First-principles data

1. barium gallium ruthenium oxide Ba₂GaRuO₆ (Fm3̄m): r²SCAN Vzz at the Ba nucleus 0.25 ×10²¹ V/m², EFG asymmetry parameter η at the Ba site 0.00, Ba NQCC (absolute value) 1.45 MHz, highest nuclear quadrupole resonance frequency of barium 0.727 MHz, Vzz at the Ga nucleus -0.013 ×10²¹ V/m², EFG asymmetry parameter η at the Ga site 0.00
2. francium copper vanadium telluride Fr₂Cu₂VTe₄ (C222): r2SCAN+rVV10 Vzz at the Fr nucleus -13.6 ×10²¹ V/m², EFG asymmetry parameter η at the Fr site 0.05, Vzz at the V nucleus 1.21 ×10²¹ V/m², EFG asymmetry parameter η at the V site 0.11, V NQCC (absolute value) 1.52 MHz, highest nuclear quadrupole resonance frequency of vanadium 0.325 MHz